Q: What does PBEsol give for Au on the Co site in CoNa2Se2 (space group Ibam) (1 in 6) (remark: not the ground state)?
A: The density of states within about 0.4 eV of the Fermi level is 0.631 states/eV per atom, the spin polarisation near the Fermi level is -45.89 %, the net spin moment of the cell is 15.35 μB and the largest spin moment on one atom is 2.155 μB.

Q: What does r2SCAN+rVV10 give for Co2Mn3Ni5Pt2 (space group Pm)?
A: The density of states within about 0.4 eV of the Fermi level is 0.613 states/eV per atom, the spin polarisation near the Fermi level is -39.25 % and the largest spin moment on one atom is 3.780 μB.

Q: What does HSE06 give for the (100) facet of Au5Ga2Ge2 (space group C2/m) (10.7 Å film) (remark: doubtful)?
A: The work function is 4.52 eV.

Task: estimate the PBEsol result for the (110) facet of epsilon-dititanium nitride (6.9 Å film).
Answer: work function 3.62 eV

Task: estimate the MS1 result for the (110) facet of La5PSe4 (space group I4/mmm) (9.0 Å film) (remark: doubtful: it includes the strain energy of another functional's geometry).
Answer: surface energy 0.48 J/m²

Task: estimate the r2SCAN result for Cu on the Au site (next to 9 Au, 1 La and 4 Zn) in Au7LaZn5 (space group C2) (1 in 14).
Answer: lattice constant a 10.47 Å, lattice constant b 9.182 Å, lattice constant c 5.223 Å, mean distance from the doped site to its 14 nearest neighbours 3.014 Å and change in volume per atom -1.079 %

Task: estimate the PBEsol result for a neutral Mg self-interstitial in Ca3MgO4 (space group Pmmm) (32-atom cell, from the pure elements).
Answer: formation energy 5.19 eV

Task: estimate the PET-OMAD-S (machine-learned potential) result for Al3IrPd2Y3 (space group P-62m).
Answer: formation energy -0.90 eV per atom

Q: What does revTPSS give for a sheet of β-TeI (space group C2/m) (1 layer)?
A: The electron effective mass is 0.36 electron masses.

Task: estimate the r2SCAN result for GeLaORh (space group P4/nmm).
Answer: lattice constant a 4.130 Å, lattice constant c 8.664 Å, density 7.427 g/cm³, mean distance to the nearest neighbour 2.405 Å and shortest distance between two atoms 2.383 Å

Q: What does HSE06 give for Pd on the As site in famatinite-type AsCu3Se4 (1 in 4)?
A: The density of states within about 0.4 eV of the Fermi level is 0.186 states/eV per atom.

Q: What does LDA give for the (100) facet of GaLa2Ni2 (space group P4/mbm) (10.8 Å film)?
A: The density of states within about 0.2 eV of the Fermi level is 0.875 states/eV per atom.

Q: What does MS-B86bl give for Ta2Nb2Cr3 (space group P3m1) (remark: doubtful: it includes the strain energy of another functional's geometry)?
A: The energy of mixing from Ta4Cr3 and Nb4Cr3 in the P6/mmm structure is 0.101 meV/atom.

Task: estimate the MACE-MPA-0 (machine-learned potential) result for the (110) facet of Co7Ge3 (space group C2/m) (14.3 Å film).
Answer: surface energy 1.99 J/m²

Q: What does TPSS give for Pb substituting for Nb (site 1 of 3) in TaNb6C2N5 (space group P-6m2) (16.7% Pb)?
A: The density of states within about 0.4 eV of the Fermi level is 0.394 states/eV per atom.

Task: estimate the PBEsol+DMFT result for Fe6Sn6Ti (space group P6/mmm) (remark: not the ground state).
Answer: largest lasting moment of a d shell in the paramagnet 1.642 μB and largest instantaneous moment of a d shell 2.235 μB